DFT results

theta-TaN(0001) terminated by Ta, ordered monolayer of the phosphonic acid C4H11O3P (R-PO(OH)2 → RPO3H* + ½ H2, R = butyl), 3.36 molecules per nm², 1 per cell by optB88-vdW on rev-vdW-DF2 geometries (remark: not checked against measurements; the uncoated surface has a lower, rebuilt form; a packing that reacted further is lower, so the layer may not last) => ΔE_rxn per molecule (vs uncoated surface + gas, negative if favourable) -3.47 eV
bare rutile TiO2(110), ordered monolayer of the alcohol C18H38O (R-OH → RO* + H*, R = octadecyl, H* on a surface anion), 2.61 molecules per nm², 1 per cell by r2SCAN+rVV10 on rev-vdW-DF2 geometries (remark: not checked against measurements; sensitive to the slab's thickness) => ΔE_rxn per molecule (vs uncoated surface + gas, negative if favourable) -2.71 eV
bare AlN(10-10), ordered monolayer of the alcohol C4H10O (R-OH → RO* + H*, R = butyl, H* on a surface anion), 4.32 molecules per nm², 2 per cell by BEEF-vdW on rev-vdW-DF2 geometries (remark: not checked against measurements) => ΔE_rxn per molecule (vs uncoated surface + gas, negative if favourable) -3.15 eV
adsorbate-free Ta(110) surface, ordered monolayer of the thiol C12H10S (R-SH → RS* + ½ H2, R = biphenyl-4-yl), 3.72 molecules per nm², 2 per cell by optB88-vdW on rev-vdW-DF2 geometries (remark: not checked against measurements; a packing with broken molecules is lower, so the layer may not last) => ΔE_rxn per molecule (vs uncoated surface + gas, negative if favourable) -3.54 eV
bare Ni(111), ordered monolayer of the amine C4H11N (R-NH2 → RNH2*, R = butyl), 3.85 molecules per nm², 1 per cell by BEEF-vdW on rev-vdW-DF2 geometries (remark: not checked against measurements) => ΔE_rxn per molecule (vs uncoated surface + gas, negative if favourable) -0.75 eV, surface work function prior to functionalisation 5.28 eV
adsorbate-free Pt(111) surface, ordered monolayer of the carboxylic acid C5H10O2 (R-COOH → RCOO* + ½ H2, R = butyl), 3.75 molecules per nm², 1 per cell by optB88-vdW on rev-vdW-DF2 geometries (remark: not checked against measurements) => ΔE_rxn per molecule (vs uncoated surface + gas, negative if favourable) -0.76 eV
bare RuO2(110), ordered monolayer of the alcohol C12H26O (R-OH → RO* + H*, R = dodecyl, H* on a surface anion), 3.4 molecules per nm², 2 per cell by rev-vdW-DF2 (remark: not checked against measurements; r2SCAN+rVV10's magnetism here may be an artefact; without spin, though the layer may be magnetic) => ΔE_rxn per molecule (vs uncoated surface + gas, negative if favourable) -2.58 eV, ΔE_rxn per unit area (vs uncoated surface + gas, negative if exothermic) -8.8 eV/nm²
adsorbate-free Co(0001) surface, ordered monolayer of the phosphonic acid C7H9O3P (R-PO(OH)2 → RPO3H* + ½ H2, R = benzyl), 3.17 molecules per nm², 1 per cell by optB88-vdW on rev-vdW-DF2 geometries (remark: not checked against measurements) => ΔE_rxn per molecule (vs uncoated surface + gas, negative if favourable) -2.35 eV
bare tetragonal SrTiO3(001), TiO2-ended, ordered monolayer of the phosphonic acid C6H7O3P (R-PO(OH)2 → RPO3H* + H*, R = phenyl, H* on a surface anion), 2.2 molecules per nm², 2 per cell by rev-vdW-DF2 (remark: not checked against measurements) => ΔE_rxn per molecule (vs uncoated surface + gas, negative if favourable) -3.31 eV, ΔE_rxn per unit area (vs uncoated surface + gas, negative if exothermic) -7.3 eV/nm²
bare GaN(10-10), ordered monolayer of the carboxylic acid C7H5F9O2 (R-COOH → RCOO* + H*, R = 1H,1H,2H,2H-perfluorohexyl, H* on a surface anion), 2.03 molecules per nm², 1 per cell by BEEF-vdW on rev-vdW-DF2 geometries (remark: not checked against measurements) => ΔE_rxn per molecule (vs uncoated surface + gas, negative if favourable) -3.73 eV
adsorbate-free Ir(111) surface, ordered monolayer of the alkyne C12H5F17 (R-C≡CH → RCC* + ½ H2, R = 1H,1H,2H,2H-perfluorodecyl), 3.14 molecules per nm², 2 per cell by r2SCAN+rVV10 on rev-vdW-DF2 geometries (remark: not checked against measurements; a thicker slab probably binds a little more strongly) => ΔE_rxn per molecule (vs uncoated surface + gas, negative if favourable) -2.90 eV
bare Al(111), ordered monolayer of the amine C8H19N (R-NH2 → RNH2*, R = octyl), 4.84 molecules per nm², 1 per cell by BEEF-vdW on rev-vdW-DF2 geometries (remark: not checked against measurements; a thicker slab binds a little more weakly) => ΔE_rxn per molecule (vs uncoated surface + gas, negative if favourable) -0.84 eV
bare wurtzite ZnO(10-10), ordered monolayer of the carboxylic acid C8H8O2 (R-COOH → RCOO* + H*, R = benzyl, H* on a surface anion), 2.39 molecules per nm², 2 per cell by BEEF-vdW on rev-vdW-DF2 geometries (remark: not checked against measurements) => ΔE_rxn per molecule (vs uncoated surface + gas, negative if favourable) -2.49 eV
bare rutile SnO2(110), ordered monolayer of the sulfonic acid C6H6O3S (R-SO3H → RSO3* + H*, R = phenyl, H* on a surface anion), 3.11 molecules per nm², 2 per cell by optB88-vdW on rev-vdW-DF2 geometries (remark: not checked against measurements; sensitive to the slab's thickness) => ΔE_rxn per molecule (vs uncoated surface + gas, negative if favourable) -3.15 eV
bare TiN(100) surface, ordered monolayer of the thiol C11H25NS (R-SH → RS* + ½ H2, R = 11-aminoundecyl), 4.48 molecules per nm², 2 per cell by r2SCAN+rVV10 on rev-vdW-DF2 geometries (remark: not checked against measurements) => ΔE_rxn per molecule (vs uncoated surface + gas, negative if favourable) -2.29 eV, surface work function prior to functionalisation 2.78 eV
bare (010) facet of the β polymorph of Ga₂O₃, ordered monolayer of the amine C4H11N (R-NH2 → RNH2*, R = butyl), 1.46 molecules per nm², 1 per cell by rev-vdW-DF2 (remark: not checked against measurements; the uncoated surface has a lower, rebuilt form) => ΔE_rxn per molecule (vs uncoated surface + gas, negative if favourable) -2.26 eV, ΔE_rxn per unit area (vs uncoated surface + gas, negative if exothermic) -3.3 eV/nm²
Si(111), with one OH on each top Si atom, ordered monolayer of the aminosilane C16H37NSi (O-H* + R-SiMe2(NMe2) → O-SiMe2R* + HNMe2, R = dodecyl), 2.23 molecules per nm², 2 per cell by r2SCAN+rVV10 on rev-vdW-DF2 geometries (remark: not checked against measurements) => ΔE_rxn per molecule (vs uncoated surface + gas, negative if favourable) -1.57 eV
bare Cu(110), ordered monolayer of the thiol C18H38S (R-SH → RS* + ½ H2, R = octadecyl), 4.46 molecules per nm², 2 per cell by r2SCAN+rVV10 on rev-vdW-DF2 geometries (remark: not checked against measurements; without the metal adatoms that real thiolates bind; a thicker slab binds a little more weakly) => ΔE_rxn per molecule (vs uncoated surface + gas, negative if favourable) -3.22 eV
bare Cu₂O(111) surface, ordered monolayer of the carboxylic acid C7HF5O2 (R-COOH → RCOO* + H*, R = pentafluorophenyl, H* on a surface anion), 2.15 molecules per nm², 2 per cell by BEEF-vdW on rev-vdW-DF2 geometries (remark: not checked against measurements; a non-stoichiometric surface may be more stable; protons moved, so the layer isn't quite the equation's product; includes a rearrangement of the surface) => ΔE_rxn per molecule (vs uncoated surface + gas, negative if favourable) -1.67 eV
adsorbate-free Nb(110) surface, ordered monolayer of the thiol C10H5F17S (R-SH → RS* + ½ H2, R = 1H,1H,2H,2H-perfluorodecyl), 3.72 molecules per nm², 2 per cell by rev-vdW-DF2 (remark: not checked against measurements) => ΔE_rxn per molecule (vs uncoated surface + gas, negative if favourable) -3.32 eV, ΔE_rxn per unit area (vs uncoated surface + gas, negative if exothermic) -12.4 eV/nm², surface work function prior to functionalisation 4.68 eV
H-capped Ge(111) (every first-layer Ge bearing a single H), ordered monolayer of the alkyne C6H10 (Ge-H* + R-C≡CH → Ge-CH=CHR*, R = butyl), 3.61 molecules per nm², 1 per cell by optB88-vdW on rev-vdW-DF2 geometries (remark: not checked against measurements) => ΔE_rxn per molecule (vs uncoated surface + gas, negative if favourable) -2.29 eV
bare MgO(100) surface, ordered monolayer of the sulfonic acid C6H6O3S (R-SO3H → RSO3* + H*, R = phenyl, H* on a surface anion), 3.25 molecules per nm², 2 per cell by BEEF-vdW on rev-vdW-DF2 geometries (remark: not checked against measurements) => ΔE_rxn per molecule (vs uncoated surface + gas, negative if favourable) -2.06 eV
adsorbate-free Ag(111) surface, ordered monolayer of the sulfonic acid C12H26O3S (R-SO3H → RSO3* + ½ H2, R = dodecyl), 3.47 molecules per nm², 1 per cell by rev-vdW-DF2 (remark: not checked against measurements) => ΔE_rxn per molecule (vs uncoated surface + gas, negative if favourable) -1.70 eV, ΔE_rxn per unit area (vs uncoated surface + gas, negative if exothermic) -5.9 eV/nm², surface work function prior to functionalisation 4.81 eV
α-quartz SiO2(10-10) with 7.6 vicinal silanols per nm², ordered monolayer of the aminosilane C22H49NSi (O-H* + R-SiMe2(NMe2) → O-SiMe2R* + HNMe2, R = octadecyl), 2.55 molecules per nm², 2 per cell by r2SCAN+rVV10 on rev-vdW-DF2 geometries (remark: not checked against measurements) => ΔE_rxn per molecule (vs uncoated surface + gas, negative if favourable) -1.98 eV